{"compound": "tetragonal Fe4Co", "space_group": "I4/mmm", "system": "(001) slab, 21.1 Å film", "method": "PBEsol", "mean distance to the nearest neighbour [Å]": 2.419, "distance between the film's outermost nuclei [Å]": 19.70, "shortest distance between two atoms [Å]": 2.414}
{"compound": "ZnF2", "system": "(001) film, about 8 Å thick, with Hg for the outermost Zn", "method": "PBEsol", "mean distance to the nearest neighbour [Å]": 1.991, "height between the outermost atoms [Å]": 6.799, "distance from a replaced site to the nearest atom of the rest of the film [Å]": 2.040}
{"compound": "tetragonal ordered Mg0.75Zn0.25S", "space_group": "P4/mmm", "system": "(110) slab, 10.2 Å film", "method": "LDA", "mean distance to the nearest neighbour [Å]": 2.472, "distance between the film's outermost nuclei [Å]": 7.885, "shortest distance between two atoms [Å]": 2.371}
{"compound": "ZrSi2-type hafnium disilicide", "system": "(001) slab, 7.3 Å film", "method": "PBEsol", "mean distance to the nearest neighbour [Å]": 2.514, "distance between the film's outermost nuclei [Å]": 5.704, "shortest distance between two atoms [Å]": 2.390}
{"compound": "ordered As2Se1.5S1.5", "system": "two-dimensional structure", "method": "PBEsol", "mean distance to the nearest neighbour [Å]": 2.317, "height between the outermost atoms [Å]": 2.816, "lattice constant a [Å]": 4.141, "lattice constant b [Å]": 11.70, "mean distance from Se to its 2 nearest neighbours [Å]": 2.436, "mean distance from S to its 2 nearest neighbours [Å]": 2.290}
{"compound": "khatyrkite (Al2Cu)", "system": "(101) slab, 7.5 Å film", "method": "PBEsol", "mean distance to the nearest neighbour [Å]": 2.490, "distance between the film's outermost nuclei [Å]": 6.203, "shortest distance between two atoms [Å]": 2.433}
{"compound": "chalcopyrite AgGaSe2", "space_group": "I-42d", "system": "(110) surface, 6.4 Å film", "method": "PBE", "mean distance to the nearest neighbour [Å]": 2.443, "distance between the film's outermost nuclei [Å]": 5.072, "shortest distance between two atoms [Å]": 2.336}
{"compound": "CaMg", "system": "(11-20) thin film, about 7 Å thick ({110} on the underlying cubic axes), with La for the outermost Ca", "method": "PBE", "mean distance to the nearest neighbour [Å]": 3.352, "height between the outermost atoms [Å]": 5.702, "distance from a replaced site to the nearest atom of the rest of the film [Å]": 3.492}
{"compound": "hcp elemental silver", "space_group": "P63/mmc", "system": "(10-10) slab, 7.4 Å film", "method": "PBEsol", "mean distance to the nearest neighbour [Å]": 2.811, "distance between the film's outermost nuclei [Å]": 5.597, "shortest distance between two atoms [Å]": 2.797}
{"compound": "hexagonal LiZrTa", "space_group": "P63/mmc", "system": "(10-10) slab, 12.4 Å film", "method": "PBE", "mean distance to the nearest neighbour [Å]": 2.714, "distance between the film's outermost nuclei [Å]": 11.93, "shortest distance between two atoms [Å]": 2.541}
{"compound": "hexagonal ordered Na0.75Li0.25S", "space_group": "P-6m2", "system": "(11-20) slab, 8.6 Å film", "method": "PBEsol", "mean distance to the nearest neighbour [Å]": 2.410, "distance between the film's outermost nuclei [Å]": 6.857, "shortest distance between two atoms [Å]": 2.147}
{"compound": "greenockite (cadmium(II) sulfide)", "system": "(11-20) slab, 6.2 Å film", "method": "PBEsol", "mean distance to the nearest neighbour [Å]": 2.470, "distance between the film's outermost nuclei [Å]": 4.388, "shortest distance between two atoms [Å]": 2.440}